{"compound": "NaLiMo2O6", "space_group": "R32", "method": "PET-MAD-S 1.6 (machine-learned potential)", "shear modulus (Hill average) [GPa]": 77.03, "Young's modulus (Hill average) [GPa]": 194.0, "highest zone-centre vibration of the computed cell [cm⁻¹]": 773.0}
{"compound": "CoP3", "space_group": "Im-3", "system": "Zn substituting for Co, 25% Zn", "method": "DFT-LDA", "remark": "doubtful", "density of states within about 0.4 eV of the Fermi level [states/eV per atom]": 0.250}